## bare Ru(0001), reaction Hf(NMe2)4 → Hf(NMe2)3* + NMe2* (Hf(NMe2)4 = tetrakis(dimethylamido)hafnium) at a full inhibitor layer of 1,2-ethanedithiol (bound by ethanedithiol → C2H5S2* + ½ H2; 3.2 per nm²), less one molecule per cell,, 1.57 nm² cell
r2SCAN+rVV10 results
remark: an unconfirmed saddle; the inhibitors move aside, over an unknown barrier
transition-state Hf–N distance (reacting atoms): 3.07 Å
transition-state Hf–Ru distance (reacting atoms): 4.20 Å
transition-state N–Ru distance (reacting atoms): 2.21 Å